| compound | symmetry | system | functional | result |
|---|---|---|---|---|
| Ba<sub>3</sub>SnO<sub>4</sub> | Pmn2<sub>1</sub> | - | r²SCAN | V/N 20.2 Å³ per atom |
| stannite-type Cu<sub>2</sub>FeSnSe<sub>4</sub> | - | at 300 K | r²SCAN | cubic anharmonicity of the forces at classical thermal amplitudes as a percentage of the harmonic term 23; Γ<sub>4ph</sub> as a percentage of Γ<sub>total</sub> for heat-carrying phonons 16; percentage contribution of tunneling to thermal conductivity 2 |